Calculated properties

compound & case & method & remark & E$_B$(C 1s) (adsorbate-free surface E$_{vac}$ = 0, calibrated to one experimental line) [eV] \\
\hline
low-cristobalite SiO$_2$ (101) facet terminated by single silanols at 4.9/nm² & C atom (in C4H12N2Sn; bonded to 3 H and N; C-N 1.44 Å) of the adsorbed product of the step O-Sn(NMe2)3* + H → O-Sn(NMe2)2* + HNMe2 (earlier: Sn(NMe2)4 binds at O-H and loses NMe2 as HNMe2), coverage = 0.61/nm2 & HSE06 ΔSCF on r2SCAN+rVV10 geometries & its lab check passed, but had no case like this; the product may have lower forms & 291.56 \\